DFT results

| Crystal | System | Functional | Remark | Result |
|---|---|---|---|---|
| indium occupying Ge or Si lattice sites at the interface of germanium on (110)-oriented silicon | incorporated dose: 1.59x10^14 at/cm2 | r2SCAN | - | energy relative to the main interface site (in place of Si, in the interior of Si) 0.40 eV; energy relative to the main interface site (in place of Si, in the fifth atomic layer of Si) 0.39 eV; energy relative to the main interface site (in place of Si, in the third atomic layer of Si) 0.34 eV; energy relative to the main interface site (in place of Si, in the second atomic layer of Si) 0.33 eV; energy relative to the main interface site (in place of Si, in the first atomic layer of Si) 0.23 eV; energy relative to the main interface site (in place of Ge, in the first atomic layer of Ge) 0.07 eV |
| Sb in place of As at the interface of Al(001) on GaAs(001), ending in As | 1.56×10¹⁴ per cm² | HSE06 | an idealized interface; the same calculation in r2SCAN failed its lab check on Si and Ge | energy relative to the main interface site (in place of As, in the interior of GaAs) 0.07 eV; energy relative to the main interface site (in place of As, in the third atomic layer of GaAs) 0.06 eV; energy relative to the main interface site (in place of As, in the first atomic layer of GaAs) 0.00 eV |
| In0.5Al0.5As/In0.5Ga0.5As(001) heterostructure with an interfacial As atom replaced by Se | incorporated dose: 1.44x10^14 at/cm2 | r2SCAN | - | energy relative to the main interface site (in place of As, in the interior of In0.5Ga0.5As) -0.07 eV; energy relative to the main interface site (in place of As, in the seventh atomic layer of In0.5Ga0.5As) -0.05 eV; energy relative to the main interface site (in place of As, in the third atomic layer of In0.5Ga0.5As) 0.00 eV; energy relative to the main interface site (in place of As, in the first atomic layer of In0.5Ga0.5As) 0.02 eV; energy relative to the main interface site (in place of As, in the second atomic layer of In0.5Al0.5As) 0.08 eV; energy relative to the main interface site (in place of As, in the interior of In0.5Al0.5As) 0.14 eV |
| Ge in place of Al or Ga at the interface of AlAs on GaAs(001) | 1.56×10¹⁴ per cm² | HSE06 | - | energy relative to the main interface site (in place of Ga, in the interior of GaAs) 0.03 eV; energy relative to the main interface site (in place of Ga, in the second atomic layer of GaAs) 0.03 eV; energy relative to the main interface site (in place of Al, in the first atomic layer of AlAs) 0.00 eV; energy relative to the main interface site (in place of Al, in the interior of AlAs) 0.00 eV |